Computed values

| crystal | space group | theory | result |
|---|---|---|---|
| Hf2CuGe4 | Cmcm, no. 63 | r2SCAN | electrical resistivity due to phonon scattering at 300 K in the direction of highest conductivity, calculated with r²SCAN 18.78 μΩ-cm |
| Zr5O2 | C2/m, no. 12 | r2SCAN | electrical resistivity due to phonon scattering at 300 K in the direction of highest conductivity, calculated with r²SCAN 45.20 μΩ-cm; resistivity anisotropy ρ_max/ρ_min (r2SCAN) 2.19; r2SCAN electron-phonon resistivity at 77 K in the Ziman approximation 8.24 μΩ-cm; temperature coefficient of resistivity (TCR) due to electron-phonon scattering at 300 K, calculated with r2SCAN 0.383 % per K; electron transport lifetime τ_tr at 300 K (Drude model, r2SCAN) 12.3 fs; intraband plasma energy at the r2SCAN level 2.48 eV |
| TaNbN | P4/nmm | r2SCAN | electrical resistivity due to phonon scattering at 300 K in the direction of highest conductivity, calculated with r²SCAN 16.69 μΩ-cm |
| RhPt3Bi8 | P2/m, no. 10 | r2SCAN | electrical resistivity due to phonon scattering at 300 K in the direction of highest conductivity, calculated with r²SCAN 16.87 μΩ-cm |
| CuAl2-type Ta2Ni | I4/mcm | r2SCAN | electrical resistivity due to phonon scattering at 300 K in the direction of highest conductivity, calculated with r²SCAN 30.18 μΩ-cm; resistivity anisotropy ρ_max/ρ_min (r2SCAN) 1.57; r2SCAN electron-phonon resistivity at 77 K in the Ziman approximation 6.85 μΩ-cm; temperature coefficient of resistivity (TCR) due to electron-phonon scattering at 300 K, calculated with r2SCAN 0.357 % per K; electron transport lifetime τ_tr at 300 K (Drude model, r2SCAN) 7.7 fs; intraband plasma energy at the r2SCAN level 3.99 eV |
| CaAg2Zn3 | P6/mmm | r2SCAN | electrical resistivity due to phonon scattering at 300 K in the direction of highest conductivity, calculated with r²SCAN 9.19 μΩ-cm; resistivity anisotropy ρ_max/ρ_min (r2SCAN) 1.69; r2SCAN electron-phonon resistivity at 77 K in the Ziman approximation 2.53 μΩ-cm; temperature coefficient of resistivity (TCR) due to electron-phonon scattering at 300 K, calculated with r2SCAN 0.347 % per K; Drude relaxation time at 300 K 8.5 fs; intraband plasma energy at the r2SCAN level 6.76 eV |
| HoPtIn | P-62m, no. 189 | r2SCAN | electrical resistivity due to phonon scattering at 300 K in the direction of highest conductivity, calculated with r²SCAN 24.87 μΩ-cm |
| Ca3MgH2 | Cmcm, no. 63 | r2SCAN | electrical resistivity due to phonon scattering at 300 K in the direction of highest conductivity, calculated with r²SCAN 16.42 μΩ-cm |